First-principles data

Crystal & Space group & System & Theory & Remark & Result \\
\hline
α-quartz SiO2 & P3221 & Al on Si's site next to interstitial H, charge 0, atom: O with 1 H at 0.98 Å, 1 Si at 1.69 Å and 1 Al at 1.89 Å, 1.0 Å from the defect & DFT (r2SCAN) & - & ground-state partial charge on oxygen from Bader analysis -1.54 e; Δq$_{Bader}$(O) relative to the pristine bulk 0.08 e \\
bare RuAl(110) & - & intact adsorbed PCl3, coverage 1.00 per nm² & r²SCAN on r²SCAN+rVV10 geometries & at best metastable, as a reacted form is lower & work function of the adsorbate-covered surface 4.93 eV \\
wz-Al$_{0.75}$Sc$_{0.25}$N containing substitutional C and O at anion-site fractions of 2.08% and 2.08%, respectively & - & fully relaxed Al$_{36}$Sc$_{12}$CN$_{46}$O supercell, one special quasi-random structure & r²SCAN+rVV10 & - & mean in-plane Born effective charge of O (plane normal to c) -2.33 e; mean Born effective charge of oxygen parallel to the c axis -2.49 e; mean in-plane Born effective charge of C (plane normal to c) -2.53 e; mean Born effective charge of carbon parallel to the c axis -3.61 e \\
F-covered monoclinic HfO$_2$($\bar{1}$11), 18.3 F atoms/nm² & - & reaction Hf(Me2amd)2* + 2 F* → Hf vacancy + HfF2(Me2amd)2(g) (Me2amd = N,N'-dimethylacetamidinate) at a top Hf atom (originally bonded to already come out onto the surface, 6.3 Å from its site, and has 6 F), reconstructed surface, 1.31 nm² cell & ωB97M-V//r²SCAN+rVV10 & not checked against measurements; includes a rearrangement of the surface; the surface has many rebuilt forms, and lower ones may exist; the surface is metastable, as it has a lower form & desorption energy (E$_{des}$) of the etch product 4.38 eV \\
beta-Si$_3$N$_4$ & - & Ag$_{\mathrm{i}}$ diffusion, path: the lowest for long-range travel along one line, charge 0 & DFT (r2SCAN) & the supercell may bias an open shell's anisotropy; not checked against measurements & slope of migration energy vs. tensile biaxial strain in the (001) plane -11 meV/%; dE_m/dε (uniaxial stress ∥ [100], tensile ε > 0) -3 meV/% \\
Si0.5Ge0.5(100)-(2×1), with one H on each dimer atom & - & reaction Si-H* + HfCl4 → Si-HfCl3* + HCl (ligand exchange on a hydrogen-ended surface), 1.22 nm² cell & transition-state theory on r²SCAN+rVV10 & not checked against measurements; one random arrangement of the alloy; the products lie above the transition state & log10 of the reaction rate per free site in s⁻¹ from the gas at 1 Torr and 100 °C -14.7; log10 of the reaction rate per free site in s⁻¹ from the gas at 1 Torr and 200 °C -11.2; log10 of the reaction rate per free site in s⁻¹ from the gas at 1 Torr and 300 °C -8.9; log10 of the reaction rate per free site in s⁻¹ from the gas at 1 Torr and 400 °C -7.2; log10 k (s⁻¹) for barrier crossing from the adsorbed state, 100 °C -8.7; log10 k (s⁻¹) for barrier crossing from the adsorbed state, 200 °C -4.0 \\
SiH2(NHtBu)2 adsorbed on bare Ru(0001) & - & molecularly adsorbed at 0.63 per nm² & r²SCAN+rVV10 & at best metastable, as a reacted form is lower in r2SCAN+rVV10 & net charge of the adsorbed species by Bader partitioning 0.01 e; adsorbate-induced work-function shift, Δφ -0.79 eV \\
reaction Rh(Me-amd)(CO)2* + O* → Rh(CH3NC(CH3)NCH2)(CO)2* + OH* on Rh(111) & - & Me-amd: N,N'-dimethylacetamidinate & harmonic transition-state theory on rev-vdW-DF2 & this method missed its lab check on barriers; a bond is so stretched that an adsorbate may be little more than its pieces; a ligand is bound by another atom than usual & log10 of the reverse rate constant in s⁻¹ at 300 °C, per site at unit coverages 3.0 \\
*Al(CH$_3$)$_3$Cl + *ScCl$_2$ → *Al(CH$_3$)$_2$Cl + *Sc(CH$_3$)Cl$_2$ on the mixed Al/Sc-terminated Al$_3$Sc(111) surface & - & - & r²SCAN+rVV10//rev-vdW-DF2 & this method puts whole depositions too far uphill; an adsorbate has partly split & energy change of the surface reaction, each species adsorbed on its own -0.72 eV \\
clean (100) surface of TiN & - & N atom (bonded to H and 2 C) of intact adsorbed imidazole, surface coverage 0.86 nm⁻² & PBEsol ΔSCF on r²SCAN+rVV10 geometries & its lab check passed, but had no case like this; the hole is probably overscreened in this small cell; a charge-transfer final state, so the main line may lie higher & N 1s core-level binding energy (CLBE, Fermi-level reference, aligned to one measured peak) 401.89 eV; nitrogen 1s core-electron binding energy shift (ΔCEBE) from the same level in the substrate 4.45 eV \\
gas-phase reaction GeEt → Ge + Et & - & - & a collision-limit estimate on ωB97M-V//PBE0-D3(BJ) & not checked against measurements & log₁₀ of the upper-bound high-pressure-limit rate coefficient in s⁻¹ at 200 °C -8.9; log₁₀ of the upper-bound high-pressure-limit rate coefficient in s⁻¹ at 300 °C -4.5; log₁₀ of the upper-bound high-pressure-limit rate coefficient in s⁻¹ at 400 °C -1.4 \\
F-covered monoclinic ZrO$_2$($\bar{1}$11), 18.0 F atoms/nm² & - & ligand transfer F* + Ga(NMe2)3 → NMe2* + GaF(NMe2)2, which hands NMe2 to a top Zr atom (originally bonded to 5 F and 3 O), surface area of 1.33 nm² per cell & r²SCAN+rVV10 & the starting site has a lower form; the surface is metastable, as it has a lower form & r(N-Zr) at the TS, bond formed 2.05 angstrom; r(Ga-F) at the TS, bond formed 1.89 angstrom; Ga-N separation at the saddle point (bond broken in the reaction) 2.83 angstrom; F-Zr separation at the saddle point (bond broken in the reaction) 2.11 angstrom; lower bound for the TS imaginary mode (magnitude) 67 cm-1 \\